First-principles data

## BaNiZn2Ga (P4/mmm, #123)
DFT (r2SCAN) results
absorption of a small sphere in water (400 to 700 nm): 13 μm²/μm³
absorption of a small sphere in water (700 to 1350 nm): 4.4 μm²/μm³

## Zn2CrWO6 (P2_1/c, #14)
r2SCAN+U results
gap slope with pressure: 6.2 meV/GPa
theoretical gap slope with log volume: -1.36 eV
theoretical least direct gap slope with log volume: -0.19 eV
log moment slope with log volume: 0.19
hydrostatic bulk modulus: 217 GPa

## TiFeAs (P4/nmm)
DFT (r2SCAN) results
field gradient Vzz (Ti): -2.72 ×10²¹ V/m²
field gradient's asymmetry (Ti): 0.00
quadrupole coupling size (Ti): 16.3 MHz
highest NQR line (Ti): 3.48 MHz
field gradient Vzz (Fe): 1.25 ×10²¹ V/m²
field gradient's asymmetry (Fe): 0.00

## PdPt4Sb2 (P4/mmm, #123)
DFT (r2SCAN) results
mean Bader charge (Pd): -0.14 e
mean Bader charge (Pt): -0.44 e
mean Bader charge (Sb): 0.94 e

## TaMo6 (R-3, #148)
DFT (r2SCAN) results
reflectance (450 nm): 60 %
reflectance (550 nm): 58 %
reflectance (633 nm): 60 %
reflectance (650 nm): 61 %

## RbPbScF6 (Imma, #74)
DFT (r2SCAN) results
field gradient Vzz (Sc): 4.76 ×10²¹ V/m²
field gradient's asymmetry (Sc): 0.18
quadrupole coupling size (Sc): 25.3 MHz
highest NQR line (Sc): 5.40 MHz

## LaMg2GaN (Cmcm, #63)
DFT (r2SCAN) results
interband ε2 (3 eV): 12
interband ε2 (5 eV): 6.6

## LaMgCu (Pmma)
DFT (r2SCAN) results
mean Bader charge (La): 1.13 e
mean Bader charge (Mg): 0.86 e
mean Bader charge (Cu): -1.99 e

## Sr2PoO4 (Pbam, #55)
DFT (r2SCAN) results
electron effective mass: 0.66 m_e

## Li2AgIrF8 (Cmmm, #65)
DFT (r2SCAN) results
electrons per atom (filled shells, Ag 4d): 9.4
band centre from the valence band top (filled shells, Ag 4d): -2.73 eV
electrons per atom (filled shells, Ir 5d): 6.4
band centre from the valence band top (filled shells, Ir 5d): -3.62 eV
electrons per atom (filled shells, F 2p): 5.6
band centre from the valence band top (filled shells, F 2p): -4.44 eV

## NdCr4Al8 (I4/mmm, #139)
DFT (r2SCAN) results
elastic constant (C11): 228 GPa
elastic constant (C12): 28.9 GPa
elastic constant (C13): 41.3 GPa
elastic constant (C33): 184 GPa
elastic constant (C44): 87.8 GPa
elastic constant (C66): 72.0 GPa

## Mn3P (I-4)
DFT (r2SCAN) results
plasma frequency: 1.21 eV
rms Fermi velocity: 1.13 ×10⁵ m/s
resistivity times mean free path: 41.7 ×10⁻¹⁶ Ω m²
lowest plasma frequency: 1.09 eV
highest plasma frequency: 1.27 eV
resistivity times mean free path along best axis: 38.0 ×10⁻¹⁶ Ω m²

## Hg2SnS (P2_1/m, #11)
r2SCAN+rVV10 results
interband ε2 (0.5 eV): 17
interband ε2 (0.75 eV): 12
interband ε2 (1 eV): 15
interband ε2 (1.25 eV): 13
interband ε2 (1.5 eV): 18
interband ε2 (2 eV): 23

## Ti4NiC2 (Cmcm, #63)
DFT (r2SCAN) results
bulk modulus: 195 GPa

## C10H8CoN2S2 (C2/c, #15)
hybrid DFT (HSE06) results
theoretical band gap: 3.21 eV

## Li3Fe3O8 (C2/m, #12)
r2SCAN+U results
electron mass (at 12° from a): 0.90 m_e
electron mass (along b): 1.1 m_e
electron mass (at 12° from the normal to the ab plane): 1.2 m_e